InP (110) [F-43m] with a Rb2SnCl6 (110) [Fm-3m] overlayer / r2SCAN+rVV10 / work per unit area to separate the interface into two free surfaces 0.360 J/m2 / shortest interfacial contact distance 2.11 Å / dipole potential step across the interface 0.117 eV